Calculated properties

| Crystal | Theory | Remark | d(Hf_ads–N_surf), shortest [angstrom] | Nearest-neighbour distance from adsorbate Hf to surface Hf [angstrom] | d(Br_ads–Hf_surf), shortest [angstrom] | d(N_ads–Hf_surf), shortest [angstrom] | d_max(Hf-Br) within the adsorbate [angstrom] | Intramolecular Br–H bond length of the adsorbed species [angstrom] |
|---|---|---|---|---|---|---|---|---|
| Hf(HBr)NBr3 adsorbed on the Hf/N-terminated HfN(100) surface | rev-vdW-DF2 | the program warned about an electronic state | 2.20 | 3.02 | 2.75 | 1.98 | 2.97 | 1.44 |